DFT results

compound & space group & theory & result \\
\hline
tetragonal CaNi$_{2}$O$_{4}$ & No. 141 & r²SCAN+U & hole effective mass in the ab plane 2.5 m0; effective mass of holes in the c direction 0.74 m0 \\
triclinic C$_{9}$H$_{11}$FN$_{2}$O$_{3}$ & No. 2 & r²SCAN+rVV10 & effective hole mass along a direction 8° from the a axis 4.7 m0; hole effective mass at 2 degrees from the crystallographic c direction 18 m0 \\
triclinic LaFe$_{2}$SnO$_{6}$ & No. 1 & r²SCAN+U & hole effective mass along a direction 18° from [011] 7.1 m0; hole effective mass along a direction 6° from [11$\bar{1}$] 16 m0; hole effective mass along a direction 24° from [111] 39 m0 \\
orthorhombic Ca$_{5}$Se$_{4}$S & No. 71 & r²SCAN+rVV10 & hole effective mass along a 0.60 m0; effective mass of holes in the c direction 0.83 m0; hole effective mass along b 0.86 m0 \\
Na2Ti3Cl8 & C2/m & r²SCAN+U & hole effective mass along b 5.6 m0; effective hole mass along a direction 3° from the a axis 18 m0 \\
monoclinic CaYAl$_{3}$O$_{7}$ & No. 4 & r2SCAN meta-GGA & hole effective mass along a 3.8 m0; hole effective mass along b 27 m0; effective mass of holes in the c direction 40 m0 \\
monoclinic CaZrGe$_{2}$O$_{7}$ & No. 5 & r2SCAN meta-GGA & effective hole mass along a direction 31° from the a axis 1.6 m0; hole effective mass m$_{h}$* at 31° from the (001) normal 7.5 m0; hole effective mass along b 11 m0 \\
monoclinic Na$_{3}$Ta$_{2}$NbN$_{6}$ & No. 12 & r2SCAN meta-GGA & hole effective mass along a 0.29 m0; hole effective mass along b 0.29 m0; effective mass of holes along c* 16 m0 \\
triclinic C$_{18}$H$_{20}$O$_{2}$ & No. 2 & r²SCAN+rVV10 & hole mass 10° off the (010) normal 3.4 m0; hole effective mass along a direction 5° from [101] 10 m0 \\
triclinic C$_{12}$H$_{8}$S$_{4}$ & No. 2 & r²SCAN+rVV10 & hole effective mass along a direction 4° from [011] 2.8 m0; hole effective mass along a direction 6° from [101] 8.8 m0; hole effective mass along a direction 6° from [110] 13 m0 \\
K2Ga2As2O7 & Imm2 & r2SCAN meta-GGA & hole effective mass along b 0.84 m0; hole effective mass along a 6.0 m0 \\
tetragonal Ba$_{4}$As$_{2}$Te & No. 141 & r²SCAN+rVV10 & hole effective mass in the ab plane 1.2 m0; effective mass of holes in the c direction 2.3 m0 \\
trigonal YCl$_{3}$ (yttrium chloride) & No. 163 & r²SCAN+rVV10 & hole effective mass in the ab plane 4.4 m0; effective mass of holes in the c direction 0.91 m0 \\
Na2MnCr2O6 & C2/m & r²SCAN+U & hole effective mass along b 4.1 m0; hole effective mass along a 4.3 m0; effective mass of holes along c* 17 m0 \\
monoclinic C$_{16}$H$_{14}$F$_{3}$N$_{5}$O & No. 4 & r²SCAN+rVV10 & hole effective mass along b 14 m0 \\
monoclinic MnGa$_{2}$Se$_{2}$S$_{2}$ & No. 5 & r2SCAN meta-GGA & hole effective mass at 15 degrees from the crystallographic c direction 1.8 m0; hole effective mass along b 2.1 m0; effective mass of holes at 15° to the bc-plane normal 3.4 m0 \\
orthorhombic C$_{2}$H$_{4}$Cl$_{2}$ & No. 62 & r²SCAN+rVV10 & hole effective mass along a 2.6 m0; hole effective mass along b 4.1 m0; effective mass of holes in the c direction 11 m0 \\
tetragonal BaGeAs$_{2}$ & No. 122 & r²SCAN+rVV10 & hole effective mass in the ab plane 0.50 m0; effective mass of holes in the c direction 0.17 m0 \\
triclinic C$_{15}$H$_{12}$N$_{2}$O & No. 2 & r²SCAN+rVV10 & hole effective mass at 13 degrees from the crystallographic c direction 6.5 m0; hole effective mass along a direction 33° from [11$\bar{1}$] 11 m0; hole effective mass along a direction 19° from [1$\bar{1}$0] 29 m0 \\
monoclinic LiNb$_{3}$O$_{8}$ (lithium triniobate) & No. 8 & r2SCAN meta-GGA & hole effective mass along b 2.0 m0; effective mass of holes at 10° to the bc-plane normal 33 m0 \\
triclinic Rb$_{2}$NbSe$_{3}$ & No. 2 & r²SCAN+rVV10 & effective hole mass along a direction 4° from the a axis 2.6 m0; hole effective mass along a direction 20° from [01$\bar{1}$] 9.1 m0; hole effective mass along a direction 11° from [1$\bar{1}$$\bar{1}$] 19 m0 \\
AlN & P42/mnm & r2SCAN meta-GGA & hole effective mass in the ab plane 1.2 m0; effective mass of holes in the c direction 3.0 m0 \\
K2NpSe3 & C2/m & r²SCAN+rVV10 & effective hole mass along a direction 6° from the a axis 4.5 m0; hole effective mass along b 6.1 m0; hole effective mass m$_{h}$* at 6° from the (001) normal 15 m0 \\
CsRb2AlF6 & R-3m & r2SCAN meta-GGA & hole effective mass in the ab plane 11 m0; effective mass of holes in the c direction 46 m0 \\